DFT (LDA) run on ordered RuGe₀.₅Si₀.₅ (001) (P2₁), 9.5 Å slab finished: workfunction = 4.85 eV
DFT-PBEsol run on MnPt₂Cu₆ (100) (C2/m), 21.0 Å slab (remark: not the ground state) finished: workfunction = 4.41 eV